When Te substituting for S (site 2 of 2) in Mg3S2Se (space group P3m1) (1 in 8) is calculated with LDA, the substitution energy is 1.59 eV.
When the point defect Pb$_\text{In}$ (site 5 of 6) in In$_6$Al$_2$N$_7$As (space group Cm, #8) (1 out of 12) is calculated with r2SCAN (remark: doubtful: it includes the strain energy of another functional's geometry), the substitution energy is 2.27 eV.
We ran MACE-MPA-0 (machine-learned potential) on the point defect Te$_\text{S}$ (site 3 of 4) in NbW$_3$S$_8$ (space group Pmm2, #25) (1 out of 16) (remark: doubtful: it includes the strain energy of another functional's geometry) and found that its substitution energy is 1.10 eV.
When the point defect S$_\text{Se}$ (site 1 of 3) in In$_2$Ga$_2$Se$_3$Te (space group P3m1, #156) (1 out of 12) is calculated with LDA (remark: doubtful: it includes the strain energy of another functional's geometry), the substitution energy is -0.29 eV.
We ran SevenNet-0 (machine-learned potential) on the point defect Zn$_\text{Pt}$ in orthorhombic PtSi (1 out of 16) and found that its substitution energy is 1.48 eV.
When the point defect Sn$_\text{In}$ in InGaAlAs$_3$ (space group P3m1, #156) (1 out of 4) is calculated with PBEsol (remark: doubtful), the substitution energy is 0.78 eV.
When the point defect Si$_\text{As}$ (next to 4 Ga) in InGaPAs (space group R3m, #160) (1 out of 8) is calculated with PBEsol, the substitution energy is 1.18 eV.
When the point defect Ga$_\text{Ge}$ (site 1 of 12) in Ge$_6$Si (space group P1, #1) (1 out of 24) is calculated with r2SCAN (remark: doubtful: it includes the strain energy of another functional's geometry), the substitution energy is 0.21 eV.
We ran r2SCAN on the point defect Sn$_\text{Al}$ (4-fold site) in MgAl$_2$O$_4$ (space group R3m, #160) (1 out of 8) (remark: doubtful: it includes the strain energy of another functional's geometry) and found that its substitution energy is 5.30 eV.
We ran MACE-MPA-0 (machine-learned potential) on the point defect W$_\text{Nb}$ in HfTaNbC$_3$ (space group I4mm, #107) (1 out of 5) and found that its substitution energy is 1.18 eV.
We ran LAK on the point defect B$_\text{Si}$ (next to 1 Ge and 3 Si) in Ge$_2$Si$_3$ (space group Cm, #8) (1 out of 18) (remark: doubtful: it includes the strain energy of another functional's geometry) and found that its substitution energy is 1.09 eV.
When the point defect Sb$_\text{Si}$ in MoSiC$_2$ (space group P6$_3$mc, #186) (1 out of 8) is calculated with PBEsol (remark: doubtful: it includes the strain energy of another functional's geometry), the substitution energy is 2.90 eV.
We ran LDA on the point defect Pb$_\text{Ag}$ (site 1 of 2) in Ag$_2$O (space group Cmme, #67) (1-in-16 doping, with +1.6% equibiaxial strain parallel to (110)) (remark: doubtful: it includes the strain energy of another functional's geometry) and found that its substitution energy is -0.47 eV.
When the point defect Ga$_\text{Ge}$ in Co$_3$NiGeSi$_3$ (space group R3, #146) (1 out of 4) is calculated with optB86b-vdW (remark: doubtful: it includes the strain energy of another functional's geometry), the substitution energy is -0.64 eV.
We ran PBE on the point defect P$_\text{Si}$ (site 4 of 5) in Sn$_3$Si$_5$ (space group P3m1, #156) (1 out of 20) (remark: doubtful: it includes the strain energy of another functional's geometry) and found that its substitution energy is -0.13 eV.
We ran PBE on Zr substituting for Lu in LuF3 (space group P-3m1) (under +1.2% of biaxial strain in the (0001) plane, 1 in 9) (remark: doubtful) and found that its substitution energy is 3.57 eV.
When the point defect Ga$_\text{Hg}$ in potarite (PdHg) (1 out of 16) is calculated with MACE-MPA-0 (machine-learned potential), the substitution energy is -0.75 eV.
When the point defect Al$_\text{Cd}$ in CdMgS$_2$ (space group P3m1, #156) (1 out of 9) is calculated with PBEsol, the substitution energy is 0.12 eV.
We ran PBE on the point defect Zn$_\text{Ti}$ in B2 CoTi (space group Pm$\bar{3}$m, #221) (1 out of 16) (remark: doubtful) and found that its substitution energy is -0.44 eV.
We ran PET-OMAD-S (machine-learned potential) on Ga substituting for Ge (9-fold site) in Ta5Ge3 (space group Fmmm) (1 in 12) and found that its substitution energy is 0.18 eV.
We ran PET-OMat-S (machine-learned potential) on the point defect As$_\text{S}$ in stannite Cu$_2$ZnSnS$_4$ (1 out of 16) and found that its substitution energy is 1.24 eV.
When the point defect Al$_\text{Si}$ in Pd$_2$GeSi (space group Pmc2$_1$, #26) (1 out of 8) is calculated with r2SCAN (remark: doubtful: it includes the strain energy of another functional's geometry), the substitution energy is -0.79 eV.
We ran r2SCAN on the point defect Si$_\text{P}$ (next to 4 Al) in InAl$_2$P$_2$As (space group P3m1, #156) (1 out of 8) (remark: doubtful: it includes the strain energy of another functional's geometry) and found that its substitution energy is 2.41 eV.
When As substituting for Se in Pb2SeTe (space group P-1) (1 in 8) is calculated with r²SCAN+rVV10 (remark: doubtful: it includes the strain energy of another functional's geometry), the substitution energy is 1.68 eV.
When the point defect P$_\text{C}$ (next to 3 Si and 1 Sn) in Sn$_2$Si$_3$C$_4$Ge (space group P3m1, #156) (1 out of 16) is calculated with r2SCAN, the substitution energy is -0.48 eV.
We ran rVV10 on the point defect Cu$_\text{Au}$ in Mg$_5$Au (space group R32, #155) (1 out of 4) (remark: doubtful: it includes the strain energy of another functional's geometry) and found that its substitution energy is 1.31 eV.
When Se substituting for As in In2GaP2As (space group P3m1) (1 in 4) is calculated with PBE (remark: doubtful), the substitution energy is 0.10 eV.
When the point defect Sb$_\text{Te}$ (4-fold site) in a sheet of LaTe$_3$ (1 out of 24) is calculated with LDA (remark: doubtful: it includes the strain energy of another functional's geometry), the substitution energy is 0.17 eV.
We ran r2SCAN on the point defect Ga$_\text{Hf}$ in Mg$_2$GeHfO$_6$ (space group R3, #146) (1 out of 4) (remark: doubtful) and found that its substitution energy is 7.15 eV.
When the point defect Se$_\text{Cl}$ (site 2 of 4) in SbI$_3$Cl$_8$ (space group P$\bar{1}$, #2) (1 out of 24) is calculated with r²SCAN+D3(BJ)-ATM (remark: doubtful: it includes the strain energy of another functional's geometry), the substitution energy is 1.39 eV.
We ran LDA on Ge substituting for Sb in GaAlSbBi (space group R3m) (1 in 7) (remark: doubtful) and found that its substitution energy is 0.44 eV.
We ran PBEsol+D3(BJ) on the point defect N$_\text{O}$ (site 3 of 3) in Sb$_2$O$_5$ (space group Cmcm, #63) (1 out of 30) (remark: doubtful: it includes the strain energy of another functional's geometry) and found that its substitution energy is 4.22 eV.